Within RPBE, Ta on the Si site in CoSi in No. 198 (remark: not checked against measurements) is found to have a formation energy above that of the most favorable Ta site, at the Co-rich extreme where the formation energy of a native defect falls to zero of 0.00 eV, a formation energy above that of the most favorable Ta site, at the Si-rich extreme where the formation energy of a native defect falls to zero of 0.29 eV and a relative formation energy of Ta (most stable site = 0) at chemical potentials midway between the two limits of 0.00 eV.
Ta substituting for Co in an off-center position in CoSi2 in No. 225 was studied in RPBE (remark: not checked against measurements), where its formation energy above that of the most favorable Ta site, at the Co-rich extreme where the formation energy of a native defect falls to zero equals 1.95 eV, its formation energy above that of the most favorable Ta site, at the Si-rich extreme where the formation energy of a native defect falls to zero equals 0.99 eV and its relative formation energy of Ta (most stable site = 0) at chemical potentials midway between the two limits equals 1.44 eV.
Ta on the Al site in RuAl in No. 221 was studied in r2SCAN (remark: not checked against measurements), where its formation energy above that of the most favorable Ta site, at the Ru-rich extreme where the formation energy of a native defect falls to zero equals 0.00 eV, its formation energy above that of the most favorable Ta site, at the Al-rich extreme where the formation energy of a native defect falls to zero equals 0.00 eV and its relative formation energy of Ta (most stable site = 0) at chemical potentials midway between the two limits equals 0.00 eV.